DFT results

amorphous In-Zn oxide (In:Zn = 2:1), In atom (with a share of the trapped electrons; neighbours O at 2.16, 2.16, 2.29 and 2.34 Å; nearest metal In at 3.08 Å; 2.77 Å from the defect) at interstitial H (charge -1; as a hydroxyl; nearest metals Zn at 2.3 Å, In at 2.5 Å, In at 2.7 Å, In at 2.8 Å and In at 2.9 Å)
functional: HSE06 ΔSCF on r²SCAN geometries
remark: not checked against measurements; a learned potential made the glass; it may ionize in a larger cell; metals trap two of the electrons, and in HSE06 such forms are almost never as stable as charge +1; without the cell's charged background, about 0.2 eV higher per unit of positive charge
core-level In 3d binding-energy shift (relative to its element's mean in the defect-free film): -0.22 eV

amorphous indium gallium oxide with an atomic In:Ga ratio of 1:5, In atom (with a share of the trapped electrons; neighbours O at 2.17, 2.21, 2.24, 2.32 and 2.33 Å; nearest metal Ga at 2.66 Å; 1.94 Å from the defect) at an O vacancy holding one H (charge -1; as H on metal; the missing O was bonded to 1 In and 2 Ga; nearest metals Ga at 1.7 Å, In at 1.9 Å, Ga at 2.1 Å, Ga at 3.1 Å and Ga at 3.6 Å)
functional: r²SCAN ΔSCF
remark: not checked against measurements; a learned potential made the glass; metals trap two of the electrons, and in HSE06 such forms are almost never as stable as charge +1; without the cell's charged background, about 0.2 eV higher per unit of positive charge
core-level In 3d binding-energy shift (relative to its element's mean in the defect-free film): -0.37 eV

amorphous indium gallium zinc oxide with an atomic ratio of In:Ga:Zn = 5:1:3, In atom (neighbours O at 2.08, 2.11, 2.14, 2.17 and 2.21 Å; nearest metal Zn at 3.00 Å; 2.44 Å from the defect) at an O vacancy (charge +2; the missing O was bonded to 3 In and 1 Zn; nearest metals Zn at 2.2 Å, In at 2.4 Å, In at 2.5 Å, In at 2.6 Å and In at 3.0 Å)
functional: r²SCAN ΔSCF
remark: not checked against measurements; a learned potential made the glass; without the cell's charged background, about 0.2 eV higher per unit of positive charge
core-level In 3d binding-energy shift (relative to its element's mean in the defect-free film): 0.54 eV

amorphous indium zinc oxide with an atomic In:Zn ratio of 5:1, In atom (neighbours O at 2.07, 2.10, 2.34 and 2.52 Å; H at 1.80 Å; nearest metal In at 3.25 Å; 1.8 Å from the defect) at an O vacancy holding two H (charge 0; as two H on metals; the missing O was bonded to 2 In and 1 Zn; nearest metals Zn at 2.0 Å, In at 2.2 Å, In at 2.5 Å, Zn at 2.7 Å and In at 3.5 Å)
functional: LAK ΔSCF on r²SCAN geometries
remark: not checked against measurements; a learned potential made the glass; includes a lasting rearrangement of the glass
core-level In 3d binding-energy shift (relative to its element's mean in the defect-free film): 0.12 eV

amorphous indium gallium oxide with an atomic In:Ga ratio of 3:1, In atom (with a share of the trapped electrons; neighbours O at 2.10, 2.15 and 2.21 Å; nearest metal In at 3.07 Å; 2.59 Å from the defect) at interstitial H (charge -1; as a hydroxyl; nearest metals In at 2.6 Å, In at 2.6 Å, In at 2.9 Å, In at 3.2 Å and In at 3.5 Å)
functional: HSE06 ΔSCF on r²SCAN geometries
remark: not checked against measurements; a learned potential made the glass; metals trap two of the electrons, and in HSE06 such forms are almost never as stable as charge +1; without the cell's charged background, about 0.2 eV higher per unit of positive charge
core-level In 3d binding-energy shift (relative to its element's mean in the defect-free film): 0.11 eV

amorphous indium zinc oxide with an atomic In:Zn ratio of 1:1, In atom (with a share of the trapped electrons; neighbours O at 2.14, 2.18, 2.25 and 2.38 Å; nearest metal In at 3.00 Å; 1.71 Å from the defect) at an O vacancy with one H 2.2 Å away (charge -1; as H on metal; the missing O was bonded to 2 In and 1 Zn; the metals nearest to the vacant site are Zn at 1.7 Å, In at 1.7 Å, In at 1.9 Å, Zn at 3.1 Å and Zn at 3.5 Å)
functional: r²SCAN ΔSCF
remark: not checked against measurements; a learned potential made the glass; it may ionize in a larger cell; metals trap two of the electrons, and in HSE06 such forms are almost never as stable as charge +1; without the cell's charged background, about 0.2 eV higher per unit of positive charge
core-level In 3d binding-energy shift (relative to its element's mean in the defect-free film): -0.43 eV

zinc-blende indium phosphide (F-43m), indium-site bismuth, charge +2, atom: In with 4 P at 2.54 to 2.62 Å, 4.2 Å from the defect
functional: HSE06 ΔSCF on r²SCAN geometries
remark: such values missed their lab check, which had only other elements; one k-point can split like atoms by about 0.3 eV
core-level In 3d binding-energy shift (relative to the perfect crystal): 0.55 eV

amorphous In-Ga oxide (In:Ga = 2:1), In atom (with a share of the trapped electrons; neighbours O at 2.16, 2.18, 2.25, 2.39 and 2.46 Å; nearest metal In at 2.81 Å; 3.01 Å from the defect) at interstitial H (charge -1; as a hydroxyl; nearest metals Ga at 2.4 Å, In at 2.5 Å, In at 2.6 Å, In at 2.6 Å and In at 2.9 Å)
functional: HSE06 ΔSCF on r²SCAN geometries
remark: not checked against measurements; a learned potential made the glass; it may ionize in a larger cell; metals trap two of the electrons, and in HSE06 such forms are almost never as stable as charge +1; without the cell's charged background, about 0.2 eV higher per unit of positive charge
core-level In 3d binding-energy shift (relative to its element's mean in the defect-free film): -0.42 eV